1. amorphous SiO2 with 2.1 OSiMe3 and 2.1 OH per nm², surface C atom (bonded to 3 H, and to C of the adsorbate; 0.3 Å below the adsorbate-free surface's top heavy atom) beside reacted acetic acid (turned into C3H7O2 (with CH3 from the slab, on Si)), adsorbed at a surface density of 0.69 × 10¹⁴ per cm²: PBEsol ΔSCF on r2SCAN+rVV10 geometries (remark: its lab check passed, but had no case like this; one small patch, and a learned potential made the glass; the surface is metastable, as it has a lower form; other products may be lower) C 1s BE (vs. E_vac of the adsorbate-free surface, one-point calibration to experiment) 289.51 eV